Simulation summary

compound	space group	theory	result
Mn3Li4O8	R-3m, no. 166	r²SCAN+U	D_calc 3.85 g/cm3; formation energy with respect to competing phases 45 meV/atom
La2PbHO	I-4m2	r²SCAN+rVV10	formation enthalpy -1.83 eV per atom